compound; system; functional; remark; initial-state Ga 1s core-level binding energy shift relative to the Ga average in the defect-free film [eV]; Ga 1s binding energy shift in the initial-state approximation, relative to the same atom without the defect [eV]
amorphous InGaZnO_x (In/Ga/Zn molar ratio 4/1/1); "Ga atom (with a share of the trapped electrons; neighbours O at 1.85, 1.87 and 1.90 Å; nearest metal In at 2.79 Å; 1.66 Å from the defect) at an O vacancy holding one H (charge -1; as H on metal; the missing O was bonded to 4 In; nearest metals Ga at 1.7 Å, In at 1.7 Å, In at 1.8 Å, In at 3.2 Å and Zn at 3.6 Å)"; DFT (r2SCAN); "not checked against measurements; a learned potential made the glass; it may ionize in a larger cell; metals trap two of the electrons, and in HSE06 such forms are almost never as stable as charge +1; without the cell's charged background, about 0.2 eV higher per unit of positive charge; with the core hole its sign may differ"; 0.08; 0.39
glassy InGaZnO₄; "Ga atom (bonded to 4 O; 2.99 Å from the defect) at an O vacancy holding one H (charge -1; as H on metal; the missing O was bonded to 1 In and 2 Zn; nearest metals Zn at 1.9 Å, In at 2.2 Å, Zn at 2.4 Å, Ga at 3.0 Å and Zn at 3.5 Å)"; DFT (r2SCAN); "not checked against measurements; a learned potential made the glass; metals trap two of the electrons, and in HSE06 such forms are almost never as stable as charge +1; without the cell's charged background, about 0.2 eV higher per unit of positive charge; with the core hole its sign may differ"; 0.17; 0.04